First-principles data

## Si(100)-(2×1) passivated with one H per dimer atom (two per dimer), etch step (*O)2(*SiH)SiF + HF(g) → (*O)2SiF2 + *SiH2 (HF breaking the Si-Si dimer bond; O inserted in two of its back bonds), simulation cell with a 1.18 nm² cross-section parallel to the surface
r²SCAN+rVV10 results
remark: not checked against measurements
adsorption energy of the unreacted molecule (negative = exothermic): -0.30 eV
energy of the product relative to the separated reactants: -1.99 eV